CoCu₁₅ in No. 187
functional: r2SCAN
volume: 11.5 Å³/atom

C₂₆H₂₆Br₂N₂Se₃ in No. 2
functional: LDA
remark: doubtful: it includes the strain energy of another functional's geometry
formation energy: -0.01 eV/atom

Ru₅Ge in No. 65
functional: PBEsol
formation energy: 0.07 eV/atom

Ga₅Al₃Se₅S₃ in No. 156, under an applied pressure of 6 GPa
functional: LDA
calculated smallest direct gap: 1.379 eV

WMo₃S₄Se₂Te₂ in No. 156, ordered, space group P3m1, 4% unlike pairs
functional: PET-OMat-S+D3(BJ) (machine-learned potential)
energy relative to the P3m1 order with 0% unlike pairs: 0.464 meV/atom

Cs2PtF6 in Fm-3m
functional: LDA
calculated smallest direct gap: 2.875 eV

gamma-InSe in R3m, -2.4% biaxial strain in the (10-10) plane
functional: MACE-MPA-0+D3(BJ) (machine-learned potential)
volume: 29.1 Å³/atom

MgPbP2 in I-42d, +1.6% uniaxial strain along [001]
functional: r2SCAN
electron effective mass: 0.10 m_e

Mn₂HfZr₂S₈ in No. 12
functional: HSE03
magnetic moment: 0.77 μB/atom

Ba₂SrZr₃O₉ in No. 35
functional: SCAN
remark: doubtful: it includes the strain energy of another functional's geometry
formation energy: -3.67 eV/atom

Hf₂PtNiGe₂ in No. 160
functional: HSE06
electron effective mass: 0.68 m_e

Fr₂AgCl₆ in No. 225, under an applied pressure of 3 GPa
functional: MGGAC
density of states within about 0.2 eV of the Fermi level: 0.426 states/eV per atom